Calculated properties

Crystal  Space group  System  Method  Remark  Result
Cd2Hg3S2Se3  Cm  (100)-plane biaxial strain: -3.6%  MACE-MPA-0 (machine-learned potential)  -  energy relative to the unstrained cell 14.12 meV/atom; mean in-plane stress, positive in tension -2.140 GPa
BaPdSn2  Pnma  -  MS-PBEl  doubtful: it includes the strain energy of another functional's geometry  energy relative to the Cmcm structure 121.0 meV/atom